formula  case  theory  remark  hydrogen binding energy with respect to interstitial H 4.3 Å into amorphous SiO$_{2}$ (positive = bound), Fermi level at the conduction-band minimum of amorphous Al$_{2}$O$_{3}$ [eV]
V_O + H near the interface of a-Al$_{2}$O$_{3}$ on a-SiO$_{2}$  at a depth of 1.2 Å in amorphous Al$_{2}$O$_{3}$ from interface 2  HSE06 hybrid DFT  one site in one model; not checked against measurements  0.95